DFT results

The reaction Ti-O + NH3 → Ti-NH2 + H-O of one molecule with one Ti-O bond in amorphous-phase TiSi2O6 (attack at Ti in 6-fold O coordination, leaving O attached to 1 Si and 1 Ti with a bond angle of 140°, at one 1.82 Å bond selected for a low-energy TS) was studied in rev-vdW-DF2 on r2SCAN+rVV10 geometries (remark: not checked against measurements; a learned potential made the glass; other bonds change too; the search is unsure in glasses with a metal), where its energy of the molecular precursor state relative to the gas-phase molecule plus the empty glass equals -0.77 eV.